DFT results

Calculations on Pt5Cu2Ga intermetallic [Pbam] with DFT (PBEsol) yield a density of states within about 0.4 eV of the Fermi level of 0.639 states/eV per atom, a shear modulus (Hill average) of 69.78 GPa, a Young's modulus (Hill average) of 190.7 GPa, a Poisson's ratio (Hill average) of 0.366, a longitudinal speed of sound in a polycrystal of 4.361 km/s and a transverse speed of sound in a polycrystal of 2.004 km/s.
Calculations on In_Ca (q = 0) in calcium indium oxide Ca6InO8 [Fm-3m] (30-atom supercell) with MS-B86bl yield a density of states within about 0.4 eV of the Fermi level of 0.394 states/eV per atom.
With HSE06 hybrid DFT, we obtain for the (100) surface of RbLiCl2 [Cmcm] (10.2 Å film) a surface energy of 0.23 J/m².
Calculations on the cesium platinum hydride Cs2PtH4 [P4_2/mnm] with r2SCAN meta-GGA yield a formation energy of -0.49 eV per atom.
Calculations on Sr4PbS5 [I4/m] with r2SCAN meta-GGA yield a formation energy of -2.11 eV per atom.
With r2SCAN meta-GGA, we obtain for Sc_Zr (6-fold site) in hexagonal ZrO (11.1% Sc substitution) a density of states within about 0.4 eV of the Fermi level of 0.189 states/eV per atom.
Calculations on the (100) surface of Ni2HfGe2 [I4/mmm] (7.6 Å film) with WC (remark: doubtful: it includes the strain energy of another functional's geometry) yield a surface energy of 2.02 J/m².
With DFT (PBEsol), we obtain for the calcium lanthanum hafnium oxide CaLa2HfO6 [P2_1/c] a shear modulus (Hill average) of 65.10 GPa, a Young's modulus (Hill average) of 169.2 GPa, a Poisson's ratio (Hill average) of 0.300, a longitudinal speed of sound in a polycrystal of 5.735 km/s and a transverse speed of sound in a polycrystal of 3.067 km/s.
Calculations on V_As (q = 0) (next to 1 Ga and 3 In) in InGa3N2As2 [P3m1] (32-atom supercell) with r2SCAN meta-GGA yield a mean outward shift of the defect site's first shell of neighbours of -0.109 Å and a largest shift of a host atom of 0.521 Å.
Calculations on Ag2Cu7 intermetallic [I4/mmm] with HSE06 hybrid DFT (remark: doubtful: it includes the strain energy of another functional's geometry) yield a formation energy of 0.05 eV per atom.
Calculations on V_Ba (q = 0) in Ba2CaPd3Bi4 intermetallic [P-4m2] (30-atom cell, μ_i = μ_i(pure element)) with DFT (PBEsol) yield a formation energy of 3.69 eV.
With DSH, we obtain for V_Na (q = 0) in sodium bismuth fluoride NaBiF6 [R-3] (32-atom supercell) (remark: doubtful: the run may have ended in a false, metastable or unconverged electronic or spin state) a calculated widest gap near the Fermi level of 6.367 eV, a calculated gap between filled and empty levels of 0.000 eV and a largest spin moment on one atom of 0.173 μB.
Calculations on V_H (q = 0) in LaOH [R-3m] (24-atom supercell) with r2SCAN meta-GGA yield a calculated widest gap near the Fermi level of 2.356 eV and a calculated gap between filled and empty levels of 0.759 eV.
Calculations on Ga substituting for Si in akimotoite (MgSiO3) [R-3] (1 in 8) with rVV10 (remark: doubtful: it includes the strain energy of another functional's geometry) yield a substitution energy of 4.67 eV.
Calculations on Lu substituting for Ba in BaCuP2O7 [P-1] (1 in 4) with r2SCAN meta-GGA (remark: doubtful) yield a net spin moment of the cell of 3 μB.
With DFT (PBEsol), we obtain for the zirconium zinc oxide Zr2ZnO [Cmcm] an elastic Debye temperature of 429.1 K.